Computed values

bare Ru(0001), C atom (bonded to H, 2 C and Ru, and to Ru of the surface; one of 2 alike) of intact adsorbed RuCp2, coverage 0.99 per nm² by r2SCAN ΔSCF on r2SCAN+rVV10 geometries (remark: its lab check passed, but had no case like this; partly dissociated, with a bond stretched by over 18%; at best metastable, as a reacted form is lower) -> C 1s core-level binding energy relative to EF (calibrated against one experimental peak) 284.55 eV
tetragonal (P4mm) PbTiO3(001) sandwiched between short-circuited Pt(001) electrodes, 25 cation planes thick, ending in PbO, fcc Pt strained to fit the film, abrupt single-domain model, planes counted from the interface that the polarization points away from by r2SCAN+rVV10 (remark: not checked against measurements) -> polar cation–anion offset (out of plane, cation plane no. 1) 0.47 Å, polar cation–anion offset (out of plane, cation plane no. 2) 0.32 Å, polar cation–anion offset (out of plane, cation plane no. 3) 0.46 Å, polar cation–anion offset (out of plane, cation plane no. 4) 0.33 Å, polar cation–anion offset (out of plane, cation plane no. 5) 0.46 Å, polar cation–anion offset (out of plane, cation plane no. 6) 0.33 Å
amorphous In-Ga oxide (In:Ga = 3:1), In atom (bonded to 5 O; to 6 O without the defect; 2.41 Å from the defect) at an O vacancy (charge +2; the missing O was bonded to 3 In and 1 Ga; nearest metals In at 2.4 Å, In at 2.4 Å, In at 2.7 Å, Ga at 3.0 Å and Ga at 3.5 Å) by HSE06 on r2SCAN geometries (remark: such values missed their lab check, which had only other elements; a learned potential made the glass; includes a lasting rearrangement of the glass) -> C_Q (e²qQ/h) of ¹¹⁵In -260 MHz
trimolybdenum silicide (Mo3Si) in No. 223, Si vacancy (V_Si) by RPBE (remark: the same calculation in r2SCAN missed its lab check on diffusion in compounds) -> diffusion energy barrier 4.15 eV, Q (formation plus migration), stoichiometric crystal at 300 °C 6.97 eV, Em relative to the lowest metastable minimum on the path 3.46 eV
amorphous InGaZnO_x (In/Ga/Zn molar ratio 2/2/1), Ga atom (bonded to 4 O; 3.26 Å from the defect) at interstitial H (charge +1; as a hydroxyl; nearest metals Ga at 2.3 Å, Ga at 2.5 Å, Ga at 2.5 Å, In at 2.6 Å and Zn at 3.0 Å) by LAK on r2SCAN geometries (remark: such values missed their lab check; a learned potential made the glass) -> NQCC C_Q for Ga-71 26.1 MHz
amorphous Si3N4, surface groups: 4.3 NH2/nm² + 4.3 NH/nm², reaction N-H* + Mo(NtBu)2(NMe2)2 → N-Mo(NtBu)2(NMe2)* + HNMe2 (Mo(NtBu)2(NMe2)2 = bis(tert-butylimido)bis(dimethylamido)molybdenum) at a full inhibitor layer of butanal (bound by butanal → C4H8O*; 0.9 per nm²), 1.16 nm² cell, gas at 10 Pa by transition-state theory on HSE06-D3(BJ)//r2SCAN+rVV10 (remark: not checked against measurements; its edge-sharing tetrahedra may be unusually reactive; one patch of a glass that a learned potential made; the slab has a lower form; with estimated vibrations) -> common logarithm of the rate coefficient for the reverse process (per second) at 250 °C 8.1, log10 of the reactive uptake coefficient at 250 °C -3.7
(105)[010] symmetric tilt GB in C11b-structure WSi2 by PBEsol with spin–orbit coupling + Landauer transport (remark: the same calculation in r2SCAN missed its lab check on pure metals' clean boundaries; sensitive to the cell, as the crystal has few channels) -> specific resistance 6.65 fΩ m², 1 − T̄ (T̄ = mean electron transmission probability) 52.2 %, Landauer conductance per unit cross-sectional area 0.07852 ×10¹⁵ S/m²
gas-phase reaction Ga(OEt)3 → Ga(OEt)2 + OEt by a collision-limit estimate on ωB97M(2)//PBE0-D3(BJ) (remark: not checked against measurements) -> log10(k∞,max/s⁻¹) at 200 °C -20.6, log10(k∞,max/s⁻¹) at 300 °C -13.4, log10(k∞,max/s⁻¹) at 400 °C -8.3
the gas-phase reaction HCl + Si(OH)3(Si(OH)3) → SiH(OH)3 + SiCl(OH)3, second reactant: a molecular model of an oxygen vacancy, which is an Si-Si bond; surface modeled: silica by PW6B95-D3(BJ)//ωB97X-D3(BJ) (remark: not checked against measurements) -> ΔH‡(298 K) relative to separated reactants on the singlet surface 72.9 kJ mol⁻¹
SiMe3(NHSiMe3) adsorbed on bare Ge(100), with buckled dimers (p(2×2)), coverage 0.78 per nm², intact by r2SCAN+rVV10 -> net Bader charge of the adsorbate 0.07 e, adsorption-induced vacuum level shift -1.11 eV
H(ads) on Mo(110) predosed with O to 9.1 atoms per nm², 1.75 nm² cell by rev-vdW-DF2 -> nearest-neighbour H_ads–Mo_surf distance 1.89 Å
4H-silicon carbide, Ag interstitial migration, path: the lowest for long-range travel within one plane, charge +1 by GGA-PBEsol (remark: a rival form or path lies close; not checked against measurements) -> lowest principal component of the activation elastic dipole tensor, transition state minus the orientation average of the ground state (positive if the crystal expands) -3.7 eV, middle eigenvalue of ΔP = P_saddle − ⟨P_ground state⟩, with ⟨ ⟩ the average over orientations (positive for lattice expansion) -0.5 eV, largest principal value of the saddle-point elastic dipole tensor relative to the orientationally averaged ground-state dipole tensor (positive for lattice expansion) 10.6 eV